Simulation summary

monoclinic Sc₂Te₃ (scandium telluride) (space group P2₁/m) by revTPSS => harmonic average of the effective mass of holes over crystal directions 0.222 mₑ